Q: What does GW (G₀W₀@PBE) give for Ge4SSe2Te (space group #6) (+1% biaxial strain in the (001) plane)?
A: The calculated bandgap energy is 0.99 eV.

Q: What does RPBE give for IrPtGeSi (space group #11) (-3% uniaxial strain along [010])?
A: The DOS within ~0.2 eV of E_F is 0.170 states/eV per atom.

Q: What does r2SCAN give for Sr2MgWO6 (space group #124)?
A: The energy difference ΔE with respect to the I4/m ordered configuration is 107.4 meV atom⁻¹.

Q: What does r2SCAN give for Pb2HfSnO6 (space group P4/mmm)?
A: The average electron effective mass is 0.31 m0.